First-principles data

tetragonal Au2AgAl (space group P4/mmm, No. 123) by r2SCAN meta-GGA -> mean atoms-in-molecules (AIM) basin volume for Au 22.1 Å3, mean atoms-in-molecules (AIM) basin volume for Ag 16.5 Å3, mean atoms-in-molecules (AIM) basin volume for Al 5.9 Å3
monoclinic NH4Ni(HCO2)Cl2 (space group C2/c, No. 15) by r2SCAN+U+rVV10 -> mean atoms-in-molecules (AIM) basin volume for N 15.9 Å3, mean atoms-in-molecules (AIM) basin volume for H 3.3 Å3, mean atoms-in-molecules (AIM) basin volume for Ni 9.6 Å3, mean atoms-in-molecules (AIM) basin volume for C 6.7 Å3, mean atoms-in-molecules (AIM) basin volume for O 15.1 Å3, mean atoms-in-molecules (AIM) basin volume for Cl 28.4 Å3
cubic Al6Am4PoO12 (space group I-43m, No. 217) by r2SCAN meta-GGA -> mean atoms-in-molecules (AIM) basin volume for Al 3.5 Å3, mean atoms-in-molecules (AIM) basin volume for Am 26.0 Å3, mean atoms-in-molecules (AIM) basin volume for Po 66.1 Å3, mean atoms-in-molecules (AIM) basin volume for O 18.5 Å3
DyTi2Ga4 (space group I4/mmm) by r2SCAN meta-GGA -> mean atoms-in-molecules (AIM) basin volume for Dy 17.0 Å3, mean atoms-in-molecules (AIM) basin volume for Ti 12.4 Å3, mean atoms-in-molecules (AIM) basin volume for Ga 20.4 Å3
trigonal K3Ag2PbCl9 (space group P-3m1, No. 164) by r2SCAN+rVV10 -> mean atoms-in-molecules (AIM) basin volume for K 24.6 Å3, mean atoms-in-molecules (AIM) basin volume for Ag 16.0 Å3, mean atoms-in-molecules (AIM) basin volume for Pb 19.5 Å3, mean atoms-in-molecules (AIM) basin volume for Cl 32.4 Å3
monoclinic ScTiTa2C4 (space group P2/m, No. 10) by r2SCAN meta-GGA -> mean atoms-in-molecules (AIM) basin volume for Sc 8.5 Å3, mean atoms-in-molecules (AIM) basin volume for Ti 8.3 Å3, mean atoms-in-molecules (AIM) basin volume for Ta 10.7 Å3, mean atoms-in-molecules (AIM) basin volume for C 12.7 Å3
orthorhombic CrO(PO4) (space group Pnma, No. 62) by r2SCAN+U -> mean atoms-in-molecules (AIM) basin volume for Cr 6.8 Å3, mean atoms-in-molecules (AIM) basin volume for P 2.8 Å3, mean atoms-in-molecules (AIM) basin volume for O 14.9 Å3
monoclinic Ba2Ir2GaSn3 (space group Cm, No. 8) by r2SCAN meta-GGA -> mean atoms-in-molecules (AIM) basin volume for Ba 27.8 Å3, mean atoms-in-molecules (AIM) basin volume for Ir 26.6 Å3, mean atoms-in-molecules (AIM) basin volume for Ga 19.5 Å3, mean atoms-in-molecules (AIM) basin volume for Sn 26.6 Å3
LuSI (space group Pmmn) by r2SCAN+rVV10 -> mean atoms-in-molecules (AIM) basin volume for Lu 14.2 Å3, mean atoms-in-molecules (AIM) basin volume for S 30.9 Å3, mean atoms-in-molecules (AIM) basin volume for I 51.2 Å3
tetragonal La2Ir4ZnSi3 (space group P-4m2, No. 115) by r2SCAN meta-GGA -> mean atoms-in-molecules (AIM) basin volume for La 19.4 Å3, mean atoms-in-molecules (AIM) basin volume for Ir 22.8 Å3, mean atoms-in-molecules (AIM) basin volume for Zn 12.1 Å3, mean atoms-in-molecules (AIM) basin volume for Si 11.9 Å3
trigonal ordered Hf0.2Ti0.8Se2 (space group P-3m1, No. 164) by r2SCAN+rVV10 -> mean atoms-in-molecules (AIM) basin volume for Hf 12.5 Å3, mean atoms-in-molecules (AIM) basin volume for Ti 9.6 Å3, mean atoms-in-molecules (AIM) basin volume for Se 28.9 Å3
orthorhombic LaAuGe3 (space group Cmcm, No. 63) by r2SCAN meta-GGA -> mean atoms-in-molecules (AIM) basin volume for La 23.0 Å3, mean atoms-in-molecules (AIM) basin volume for Au 24.4 Å3, mean atoms-in-molecules (AIM) basin volume for Ge 19.8 Å3
rhombohedral SrPtSi2 (space group R-3m, No. 166) by r2SCAN meta-GGA -> mean atoms-in-molecules (AIM) basin volume for Sr 19.2 Å3, mean atoms-in-molecules (AIM) basin volume for Pt 26.4 Å3, mean atoms-in-molecules (AIM) basin volume for Si 18.6 Å3
triclinic C3H13Cl2N3OPt (space group P-1, No. 2) by r2SCAN+rVV10 -> mean atoms-in-molecules (AIM) basin volume for N 12.6 Å3, mean atoms-in-molecules (AIM) basin volume for H 4.8 Å3, mean atoms-in-molecules (AIM) basin volume for Pt 19.6 Å3, mean atoms-in-molecules (AIM) basin volume for C 8.2 Å3, mean atoms-in-molecules (AIM) basin volume for O 16.8 Å3, mean atoms-in-molecules (AIM) basin volume for Cl 29.5 Å3
tetragonal Ru2AgZn9 (space group P4/mmm, No. 123) by r2SCAN meta-GGA -> mean atoms-in-molecules (AIM) basin volume for Ru 17.3 Å3, mean atoms-in-molecules (AIM) basin volume for Ag 17.6 Å3, mean atoms-in-molecules (AIM) basin volume for Zn 12.7 Å3
tetragonal LaIrSn3 (space group I4mm, No. 107) by r2SCAN meta-GGA -> mean atoms-in-molecules (AIM) basin volume for La 24.7 Å3, mean atoms-in-molecules (AIM) basin volume for Ir 26.7 Å3, mean atoms-in-molecules (AIM) basin volume for Sn 25.0 Å3